{"compound": "CaRhSn2", "space_group": "Cmcm", "system": "(010) surface", "method": "r2SCAN", "work function Φ [eV]": 2.98}
{"compound": "Li2In3Sn3", "space_group": "R-3m", "system": "(01-12) surface", "method": "r2SCAN", "work function Φ [eV]": 3.75}